Computed values

| Formula | Symmetry | System | Functional | Remark | Result |
|---|---|---|---|---|---|
| trigonal Ag2CeN2 | P-3m1, no. 164 | - | hybrid DFT (HSE06) | doubtful | theoretical minimum direct band gap 0.899 eV |
| KHSO3 | P-1 | - | HSEsol | - | theoretical minimum direct band gap 6.432 eV |
| orthorhombic SeOH2 | Pca21, no. 29 | - | HSE06+D3 | - | theoretical minimum direct band gap 3.488 eV; hole effective mass (harmonic mean over directions) 1.899 m0 |
| monoclinic YLuCl2Br4 | C2, no. 5 | -0.75% (001) biaxial strain | r2SCANh | - | theoretical minimum direct band gap 5.320 eV |